According to r2SCAN+rVV10, triisobutylaluminium adsorbed on a full inhibitor layer of butanethiol (bound by BuSH → C4H9S* + ½ H2; 5.9 per nm²), less one molecule per cell, on clean Mo(110) (1.54 nm² cell) has a shortest distance from the molecule's Al to an inhibitor's H of 2.36 Å, a height of the precursor's Al above the undisturbed layer's top heavy atom of 2.8 Å and a net Bader charge of the adsorbed molecule of 0.01 e.